Relaxed structures from a DFT study of Bi on Sb's site in GaAlSb2 (P-4m2)

They can include metastable forms and reference structures, such as a clean host or a free molecule. Learned potentials proposed many of the starting structures, and made any amorphous part.

A periodic cell (Al12BiGa12Sb23), relaxed in r2SCAN+rVV10:
48
Lattice="-4.3383 -8.6766 -6.1288 4.3383 -8.6766 6.1288 -8.6766 4.3383 6.1288" pbc="T T T"
Al -6.561 -6.506 -3.032
Sb -2.177 -13.01 -1.54
Sb -6.51 -8.682 -1.52
Sb -2.159 -8.685 -1.517
Sb -6.514 -4.329 -1.52
Sb -2.152 -4.33 -1.517
Ga -4.335 -8.676 0.001
Ga -8.679 -4.336 0.01
Ga -4.333 -4.336 -0.007
Bi 0.003 -15.187 1.526
Sb -4.34 -10.846 1.519
Sb -0.004 -10.838 1.516
Sb -8.669 -6.511 1.521
Sb -4.331 -6.502 1.513
Sb 0.005 -6.512 1.525
Sb -8.658 -2.162 1.52
Sb -4.327 -2.172 1.518
Sb 0.006 -2.177 1.516
Al 2.164 -10.854 3.055
Al -6.509 -10.847 3.062
Al -2.172 -10.843 3.063
Al -10.842 -6.503 3.058
Al -6.497 -6.502 3.059
Al -2.166 -6.506 3.064
Al 2.171 -6.51 3.068
Al -10.793 -2.169 3.102
Al -6.492 -2.169 3.064
Al -2.162 -2.167 3.063
Sb -6.495 -13.022 4.589
Sb -6.5 -8.672 4.588
Sb -2.167 -8.675 4.599
Sb 2.161 -8.688 4.586
Sb -6.503 -4.337 4.599
Sb -2.169 -4.337 4.598
Sb -6.504 -0.001 4.6
Ga -4.338 -8.672 6.124
Ga 0.002 -8.683 6.126
Ga -8.677 -8.64 6.096
Ga -8.668 -4.335 6.133
Ga -4.335 -4.341 6.128
Ga -0.001 -4.333 6.124
Ga -8.665 -0.007 6.14
Ga -4.34 -0.005 6.133
Sb -4.341 -6.509 7.648
Sb -0.014 -6.509 7.637
Sb -4.341 -2.175 7.651
Al -2.172 -6.513 9.187
Ga -4.339 -4.378 12.22

A periodic cell (Al24BiGa24Sb47), relaxed in r2SCAN+rVV10:
96
Lattice="8.6766 0 -12.2576 4.3383 13.0149 -6.1288 8.6766 4.3383 12.2576" pbc="T T T"
Al 10.846 10.848 -15.324
Sb 10.847 8.68 -13.782
Sb 10.839 13.007 -13.769
Sb 15.193 13.006 -13.772
Ga 8.68 8.684 -12.261
Ga 13.016 8.674 -12.258
Ga 13.017 13.014 -12.256
Ga 8.673 13.011 -12.247
Bi 8.674 2.169 -10.729
Sb 8.674 6.523 -10.736
Sb 13.011 6.506 -10.734
Sb 8.678 10.844 -10.732
Sb 13.016 10.843 -10.735
Sb 17.349 15.178 -10.739
Al 10.899 2.17 -9.159
Al 10.843 6.509 -9.194
Al 10.848 10.847 -9.193
Al 15.184 10.844 -9.192
Sb 6.508 8.676 -7.651
Sb 10.847 8.677 -7.653
Sb 15.184 8.676 -7.65
Sb 6.517 13.007 -7.663
Sb 10.847 13.017 -7.655
Sb 15.187 13.015 -7.654
Sb 6.5 4.347 -7.642
Sb 10.857 4.348 -7.642
Ga 4.335 4.338 -6.119
Ga 8.679 4.336 -6.13
Ga 13.022 4.342 -6.119
Ga 4.34 8.668 -6.129
Ga 8.679 8.673 -6.129
Ga 13.015 8.676 -6.129
Ga 8.68 13.012 -6.129
Ga 13.017 13.017 -6.134
Ga 17.356 13.013 -6.131
Sb 4.337 2.168 -4.603
Sb 8.677 2.169 -4.607
Sb 4.338 6.506 -4.604
Sb 8.677 6.505 -4.605
Sb 13.017 6.512 -4.6
Sb 4.338 10.832 -4.608
Sb 8.677 10.843 -4.607
Sb 13.009 10.849 -4.613
Sb 17.35 10.845 -4.608
Sb 13.023 15.183 -4.607
Sb 17.354 15.181 -4.607
Al 2.168 2.169 -3.064
Al 6.507 2.171 -3.066
Al 10.845 2.169 -3.065
Al 6.508 6.51 -3.063
Al 10.846 6.509 -3.063
Al 15.186 6.508 -3.064
Al 6.508 10.846 -3.068
Al 10.845 10.846 -3.065
Al 15.176 10.853 -3.074
Al 10.858 15.185 -3.063
Al 15.188 15.185 -3.062
Sb 2.176 4.346 -1.534
Sb 6.51 4.339 -1.525
Sb 10.847 4.339 -1.526
Sb 15.174 4.332 -1.536
Sb 6.508 8.679 -1.523
Sb 10.844 8.678 -1.523
Sb 15.173 8.684 -1.537
Sb 10.848 13.014 -1.524
Sb 15.185 13.015 -1.524
Ga 4.341 4.34 -0.002
Ga 8.679 4.336 -0.001
Ga 13.014 4.335 0.001
Ga 8.677 8.673 0.002
Ga 13.014 8.677 0
Ga 17.35 8.723 -0.035
Ga 8.683 13.003 0.007
Ga 13.017 13.012 -0.002
Sb 4.357 2.17 1.52
Sb 8.668 6.504 1.523
Sb 12.992 6.506 1.52
Sb 8.679 10.837 1.529
Sb 13.014 10.844 1.523
Sb 13.013 15.179 1.522
Al 6.502 6.508 3.066
Al 10.832 6.506 3.068
Al 15.128 6.508 3.099
Al 10.847 10.842 3.068
Al 15.182 10.847 3.063
Al 10.839 15.178 3.057
Al 15.185 15.178 3.059
Sb 6.508 4.34 4.606
Sb 10.846 4.337 4.609
Sb 10.847 8.675 4.609
Sb 10.848 13.013 4.604
Ga 8.677 4.335 6.13
Ga 8.677 8.674 6.13
Ga 13.013 17.31 6.094
Sb 8.676 6.505 7.652
Al 10.846 10.854 9.188

A periodic cell (Al12BiGa12Sb23), relaxed in HSE06:
48
Lattice="-4.3383 -8.6766 -6.1288 4.3383 -8.6766 6.1288 -8.6766 4.3383 6.1288" pbc="T T T"
Al -6.558 -6.506 -3.031
Sb -2.18 -13.012 -1.547
Sb -6.514 -8.684 -1.526
Sb -2.157 -8.684 -1.523
Sb -6.513 -4.328 -1.525
Sb -2.156 -4.332 -1.524
Ga -4.336 -8.673 -0.001
Ga -8.681 -4.334 0.008
Ga -4.333 -4.338 -0.003
Bi 0.002 -15.185 1.529
Sb -4.341 -10.843 1.523
Sb -0.001 -10.84 1.525
Sb -8.67 -6.509 1.525
Sb -4.328 -6.504 1.522
Sb 0.004 -6.509 1.529
Sb -8.655 -2.164 1.529
Sb -4.328 -2.169 1.521
Sb 0.009 -2.18 1.525
Al -6.507 -10.846 3.064
Al -2.172 -10.844 3.06
Al -10.84 -6.503 3.059
Al -6.497 -6.502 3.056
Al -2.164 -6.505 3.065
Al 2.17 -6.51 3.065
Al -10.793 -2.169 3.099
Al -6.49 -2.168 3.065
Al -2.162 -2.167 3.06
Sb -6.499 -13.024 4.582
Sb -6.498 -8.67 4.582
Sb -2.17 -8.677 4.592
Sb 2.162 -8.687 4.58
Sb -6.507 -4.339 4.593
Sb -2.167 -4.335 4.592
Sb -6.503 0 4.595
Ga -4.338 -8.674 6.128
Ga 0.001 -8.681 6.124
Ga -8.679 -8.637 6.094
Ga -8.669 -4.337 6.137
Ga -4.337 -4.339 6.126
Ga -0.001 -4.335 6.128
Ga -8.667 -0.004 6.138
Ga -4.341 -0.007 6.137
Ga -8.678 4.297 6.095
Sb -0.011 -6.512 7.645
Sb -4.342 -6.506 7.652
Sb -4.338 -2.177 7.659
Al -6.51 -6.515 9.185
Al -2.172 -6.514 9.184

A periodic cell (Al12BiGa12Sb23), relaxed in DD-RSH-CAM:
48
Lattice="-4.3383 -8.6766 -6.1288 4.3383 -8.6766 6.1288 -8.6766 4.3383 6.1288" pbc="T T T"
Al -6.558 -6.506 -3.031
Sb -2.18 -13.011 -1.556
Sb -6.513 -8.684 -1.535
Sb -2.157 -8.684 -1.532
Sb -6.512 -4.328 -1.534
Sb -2.155 -4.332 -1.532
Ga -4.336 -8.673 -0.001
Ga -8.68 -4.334 0.008
Ga -4.333 -4.338 -0.003
Bi 0.002 -15.185 1.538
Sb -4.341 -10.844 1.532
Sb -0.002 -10.84 1.533
Sb -8.67 -6.509 1.533
Sb -4.329 -6.504 1.53
Sb 0.004 -6.509 1.538
Sb -8.656 -2.164 1.537
Sb -4.328 -2.17 1.53
Sb 0.008 -2.18 1.533
Al -6.507 -10.846 3.064
Al -2.172 -10.844 3.061
Al -10.84 -6.503 3.059
Al -6.497 -6.502 3.056
Al -2.164 -6.505 3.065
Al 2.17 -6.51 3.065
Al -10.793 -2.169 3.1
Al -6.49 -2.168 3.065
Al -2.162 -2.167 3.06
Sb -6.498 -13.023 4.573
Sb -6.498 -8.67 4.573
Sb -2.17 -8.677 4.583
Sb 2.162 -8.687 4.571
Sb -6.506 -4.339 4.584
Sb -2.167 -4.335 4.583
Sb -6.503 0 4.586
Ga -4.338 -8.674 6.128
Ga 0.001 -8.681 6.124
Ga -8.679 -8.637 6.094
Ga -8.668 -4.337 6.137
Ga -4.337 -4.339 6.126
Ga -0.001 -4.336 6.128
Ga -8.666 -0.004 6.138
Ga -4.34 -0.007 6.136
Ga -8.677 4.297 6.095
Sb -4.342 -6.507 7.66
Sb -0.012 -6.512 7.654
Sb -4.339 -2.177 7.668
Al -6.511 -6.515 9.185
Al -2.173 -6.514 9.184
